Computed values

Si-I, complex of F at an interstitial site and F at an interstitial site, charge 0, C2h symmetry, atom: the other of the defect's two F, with 2 Si as neighbours by r²SCAN (remark: further local modes may be missing) => Si–F–Si valence angle 112 degrees